Computed values

AgGaNBr (R3m) | GGA-PBEsol | lattice parameter a 3.325 angstrom | unit cell dimension c 21.21 angstrom | ρ 6.660 g cm⁻³ | average nearest-neighbor distance 2.158 angstrom | shortest interatomic distance d_min 1.954 angstrom
WMoC (I-4m2) | r²SCAN | lattice parameter a 4.297 angstrom | unit cell dimension c 7.995 angstrom
Ge3Si5 (P3m1) | GGA-PBE | lattice parameter a 3.927 angstrom | unit cell dimension c 12.97 angstrom
C (Ia-3) | r²SCAN | lattice parameter a 4.472 angstrom | ρ 3.567 g cm⁻³ | average nearest-neighbor distance 1.450 angstrom | minimum pair distance r_min (H atoms omitted) 1.450 angstrom; vs measured: C (fcc): density = 3.515 g/cm³
Sr, slab model of the (311) surface, ≈8-Å-thick layer | GGA-PBEsol | lattice parameter a 6.614 angstrom | length of lattice vector b 21.94 angstrom | average nearest-neighbor distance 3.960 angstrom | height difference Δz between the highest and lowest atoms 7.075 angstrom
Hf2SeTe3 (P3m1) | PBE+D3(BJ) | lattice parameter a 3.792 angstrom | unit cell dimension c 13.43 angstrom
KLiSnN2 (P-4m2), substitutional In impurity at the Sn site, dopant: In, 25% | r²SCAN | lattice parameter a 3.740 angstrom | unit cell dimension c 6.216 angstrom | mean dopant-site bond length (CN = 4) 2.158 angstrom | volumetric strain based on volume per atom 1.416 %
tetragonal PbTiO3 (P4mm), Ba substituting for Pb, 1 in 6 | GGA-PBEsol | lattice parameter a 3.887 angstrom | mean dopant-site bond length (CN = 8) 2.751 angstrom
MgCdZnO3 (P3m1), substitutional In impurity at the Zn site, site fraction 1/4 | GGA-PBE | lattice parameter a 3.167 angstrom | unit cell dimension c 7.945 angstrom | mean dopant-site bond length (CN = 6) 2.223 angstrom | volumetric strain based on volume per atom 3.903 %
In2AlAsSb2 (P3m1), substitutional Mg impurity at the In site (next to 1 As and 3 Sb), at a (0001) biaxial strain of +2% (ordered structure's axes), site fraction 1/8 | GGA-PBEsol | lattice parameter a 4.516 angstrom | unit cell dimension c 10.75 angstrom | mean dopant-site bond length (CN = 4) 2.740 angstrom | volumetric strain based on volume per atom 0.439 %
cubic Li2S | GGA-PBEsol | lattice parameter a 5.692 angstrom | ρ 1.655 g cm⁻³ | average nearest-neighbor distance 2.465 angstrom | shortest interatomic distance d_min 2.465 angstrom; vs measured: a = 5.719 Å (fluorite), density = 1.66 g/cm³ (given as specific gravity)
WS2 (P63/mmc), substitutional Cl impurity at the S site, site fraction 1/16 | PBE+D3(BJ) | lattice parameter a 3.148 angstrom | unit cell dimension c 12.15 angstrom | mean dopant-site bond length (CN = 3) 2.516 angstrom | volumetric strain based on volume per atom -0.170 %
LiZrTa (P63/mmc) | GGA-PBE | lattice parameter a 4.758 angstrom | unit cell dimension c 5.560 angstrom | ρ 8.505 g cm⁻³ | average nearest-neighbor distance 2.758 angstrom | shortest interatomic distance d_min 2.747 angstrom
FeCo8S8 (Fm-3m) | GGA-PBEsol | lattice parameter a 9.614 angstrom | ρ 5.858 g cm⁻³ | average nearest-neighbor distance 2.116 angstrom | average nearest-neighbor distance around S (CN = 4) 2.148 angstrom
KYCdN2 (P-4m2) | GGA-PBEsol | lattice parameter a 4.153 angstrom | unit cell dimension c 6.357 angstrom | ρ 4.066 g cm⁻³ | average nearest-neighbor distance 2.446 angstrom | average nearest-neighbor distance around K (CN = 6) 3.065 angstrom
Cd2Cl3Br (P3m1) | PBE+D3(BJ) | lattice parameter a 3.893 angstrom | unit cell dimension c 11.90 angstrom